Calculated properties

- DyFe6Ga6 (space group Immm): DFT (r2SCAN) plasma frequency ωp 3.08 eV, Fermi velocity vF (rms) 3.66 ×10⁵ m/s, resistivity–mean free path product (ρλ) 22.7 ×10⁻¹⁶ Ω m², plasma frequency along the direction where it is lowest 2.53 eV, largest principal value of ωp 3.87 eV, resistivity × MFP along the best axis 17.1 ×10⁻¹⁶ Ω m²
- Mn-Ni-Zn compound MnNi6Zn5 (space group Cmmm, #65): DFT (r2SCAN) plasma frequency ωp 4.26 eV, Fermi velocity vF (rms) 5.29 ×10⁵ m/s, resistivity–mean free path product (ρλ) 15.6 ×10⁻¹⁶ Ω m², plasma frequency along the direction where it is lowest 2.74 eV, largest principal value of ωp 5.31 eV, resistivity × MFP along the best axis 10.7 ×10⁻¹⁶ Ω m²
- Y8AsP3Se4 (space group R-3m, #166): DFT (r2SCAN) plasma frequency ωp 4.21 eV, Fermi velocity vF (rms) 6.86 ×10⁵ m/s, resistivity–mean free path product (ρλ) 19.9 ×10⁻¹⁶ Ω m², plasma frequency along the direction where it is lowest 3.54 eV, largest principal value of ωp 4.50 eV, resistivity × MFP along the best axis 17.5 ×10⁻¹⁶ Ω m²
- Sc-Pd-Al compound Sc4Pd9Al24 (space group P-1, #2): DFT (r2SCAN) plasma frequency ωp 3.17 eV, Fermi velocity vF (rms) 5.41 ×10⁵ m/s, resistivity–mean free path product (ρλ) 28.6 ×10⁻¹⁶ Ω m², plasma frequency along the direction where it is lowest 2.22 eV, largest principal value of ωp 3.61 eV, resistivity × MFP along the best axis 23.1 ×10⁻¹⁶ Ω m²
- Mg8In5Sn (space group I-4): DFT (r2SCAN) plasma frequency ωp 4.49 eV, Fermi velocity vF (rms) 7.00 ×10⁵ m/s, resistivity–mean free path product (ρλ) 19.0 ×10⁻¹⁶ Ω m², plasma frequency along the direction where it is lowest 4.29 eV, largest principal value of ωp 4.87 eV, resistivity × MFP along the best axis 17.3 ×10⁻¹⁶ Ω m²
- TaW (space group C2/m): DFT (r2SCAN) plasma frequency ωp 6.84 eV, Fermi velocity vF (rms) 6.90 ×10⁵ m/s, resistivity–mean free path product (ρλ) 7.78 ×10⁻¹⁶ Ω m², plasma frequency along the direction where it is lowest 6.12 eV, largest principal value of ωp 7.35 eV, resistivity × MFP along the best axis 6.59 ×10⁻¹⁶ Ω m²
- Zr-Ir-Cu compound Zr5IrCu4 (space group P4/mmm, #123): DFT (r2SCAN) plasma frequency ωp 3.25 eV, Fermi velocity vF (rms) 3.44 ×10⁵ m/s, resistivity–mean free path product (ρλ) 17.3 ×10⁻¹⁶ Ω m², plasma frequency along the direction where it is lowest 1.17 eV, largest principal value of ωp 3.89 eV, resistivity × MFP along the best axis 12.2 ×10⁻¹⁶ Ω m²
- Sc-Ag-Sn compound Sc2AgSn (space group Fm-3m, #225): DFT (r2SCAN) plasma frequency ωp 2.85 eV, Fermi velocity vF (rms) 3.60 ×10⁵ m/s, resistivity–mean free path product (ρλ) 26.4 ×10⁻¹⁶ Ω m², spin polarisation of the current -57 %